When orthorhombic Sr4Ti4O11 (Amm2, orthorhombic) is calculated with DFT-r2SCAN, the mean atomic volume is 12.6 Å3/atom. When Ti5O9 (C2/m) is calculated with DFT-r2SCAN, the bulk elastic modulus is 179 GPa. When Cu2Ga4Te7 (sphalerite, F-43m) is measured, the optical gap is 1.04 eV (300 K, absorption). When monoclinic Cu2Ga4Te7 (C2, monoclinic) is calculated with DFT-HSE06, the calculated band gap is 1.42 eV. We ran r2SCAN+rVV10 on monoclinic Sr4Dy4AgCu2AuTe6Se6 (Pm, monoclinic) and found that its BTE-calculated LTC along the a axis at 300 K using r2SCAN is 0.38 W m-1 K-1, its κ_lat,b (300 K, BTE, r2SCAN) is 0.79 W m-1 K-1, its phonon thermal conductivity along the c axis at 300 K from r2SCAN Boltzmann transport calculations is 0.59 W m-1 K-1, its thermal-conductivity-weighted median phonon mean free path at 300 K from r2SCAN BTE calculations is 20.4 nm, its isotropic average of the lattice thermal conductivity tensor at 300 K without isotopic disorder (phonon Boltzmann equation, r2SCAN meta-GGA) is 0.59 W m-1 K-1 and its four-phonon scattering fraction for heat-carrying modes at 300 K from the Boltzmann transport equation with r2SCAN is 18.0 %. When Ag3Ir5S9 (C2/m) is calculated with DFT-HSE06, the E_f is -0.42 eV per atom. When rhombohedral Sb2TeS2 (R3m, rhombohedral) (temperature: 900, bands: hse06, carriers: holes, doping: 19) is calculated with AMSET without the carriers' screening of phonons (r2SCAN's bands fitted to HSE06's, with spin-orbit coupling), the polar optical phonon (POP) fraction of intrinsic hole scattering at 900 K is 84 %, the intrinsic hole–polar-phonon scattering rate at 900 K is 215.3 per ps and the AMSET-predicted Seebeck coefficient α at nh = 10¹⁹ cm⁻³ and T = 900 K is 476 μV K⁻¹. Measurements on WO3 (P21/c) find a size of the birefringence of 0.42 (single crystal, 298 K, maximum birefringence, modified Chaulnes method) and a refractive index of 2.3. We ran r2SCAN+U, of the electrons alone, at long wavelengths on tetragonal WO3 (tungstic oxide) (I-42d, tetragonal) and found that its birefringence Δn is 0.014 and its optical index n is 2.088. We ran DFT-r2SCAN on the (112) surface of tetragonal Zr2CoCuGe2 (I-42d, tetragonal) (spin-unpolarized) and found that its specific surface energy is 1.93 J m⁻². When the (001) surface of tetragonal CaCo2Si2 (I4/mmm, tetragonal) (spin-unpolarized) is calculated with DFT-PBEsol, the specific surface energy is 1.48 J m⁻². We ran DFT-r2SCAN on monoclinic YMnNbO6 (Cm, monoclinic) (remark: without LO-TO splitting) and found that its maximum zone-center phonon frequency (no LO-TO splitting) is 806 cm-1. When Ag2CdGeTe4 (I-42m) is calculated with DFT-HSE06, the calculated band gap is 0.52 eV. When rhombohedral BiSbS3 (R3m, rhombohedral) is calculated with DFT-r2SCAN, the bulk elastic modulus is 24 GPa. When orthorhombic HgSn8 (Pmm2, orthorhombic) (temperature: 300) is calculated with Boltzmann equation in r2SCAN+rVV10, the mean κ_lat at T = 300 K obtained by solving the phonon Boltzmann equation with r2SCAN force constants is 1.54 W m-1 K-1, the smallest principal value of the lattice thermal conductivity tensor at 300 K from the Boltzmann transport equation with r²SCAN is 0.74 W m-1 K-1, the ratio of κL in the most conductive direction to that in the least conductive at 300 K (Boltzmann transport, r²SCAN) is 3.20, the average frequency-normalised phonon broadening at 300 K from r2SCAN including dispersion interactions is 3.5 % and the relative coherence contribution to the lattice thermal conductivity at 300 K (BTE, r2SCAN) is 8.58 %. When cubic LiHfPdIn (F-43m, cubic) (temperature: 300) is calculated with derived from AMSET without the carriers' screening of phonons (r2SCAN's bands fitted to HSE06's, with spin-orbit coupling), and from the phonons' Boltzmann equation (r2SCAN), the maximum p-type thermoelectric figure of merit at 600 K (κL scaled from 300 K) is 0.67. We ran DD-r2SCANH with spin-orbit coupling on tetragonal Cs2HgSnSe4 (I-42m, tetragonal) and found that its bandgap difference (lowest direct − fundamental, DD-r2SCANH) is 0.02 eV. When tetragonal RbNbO3 (rubidium niobate) (P4mm, tetragonal) is calculated with DFT-r2SCAN (remark: without LO-TO splitting), the maximum zone-center phonon frequency (no LO-TO splitting) is 854 cm-1.